Simulation summary

| Crystal | Symmetry | Method | Remark | E<sub>form</sub> [eV per atom] |
|---|---|---|---|---|
| Sc<sub>3</sub>Sn<sub>2</sub>Zr<sub>3</sub> | Fmmm, orthorhombic | DFT-HSE06 | doubtful: it includes the strain energy of another functional's geometry | -0.40 |